Computed values

CaCoS2O8 (C2/m), [100] axis strained uniaxially by +1%
functional: BEEF-vdW
magnetic moment: 0.25 μB per atom

15R-SiC, under uniaxial strain of +1.6% in the [1-100] direction, other dimensions fixed
functional: r2SCAN
calculated smallest direct gap: 3.636 eV
observed: unstrained SiC (cubic, F-43m): smallest direct gap = 6.0 eV (300 K)

CoAgAl6 (R-3)
functional: PBEsol
lowest q = 0 optical phonon frequency ν_opt (minus sign if imaginary): -97.59 cm^-1

CaAt2 (P-3m1)
functional: PET-MAD-S 1.6+D3(BJ) (machine-learned potential)
ΔHf: -1.68 eV/atom

MnGe2SeTe2 (I4/mmm)
functional: PET-OMat-S (machine-learned potential)
remark: not the ground state; without LO-TO splitting
highest Γ-point phonon frequency: 162 cm^-1

CeRuFe (Imma)
functional: PBEsol
ΔHf: -0.20 eV/atom

Ce2FeGe4 (Amm2), [100] axis strained uniaxially by -1%
functional: MACE-MPA-0 (machine-learned potential)
volume per atom: 20.3 A^3/atom

Sc4HfNi5 (P4/mmm)
functional: MACE-MPA-0 (machine-learned potential)
elastic constant C44: 41.20 GPa
Poisson's ratio (Hill): 0.317
polycrystalline longitudinal elastic wave velocity vl: 5.038 km s⁻¹
polycrystalline transverse sound velocity: 2.610 km s⁻¹
θD from the mean sound velocity: 344.3 K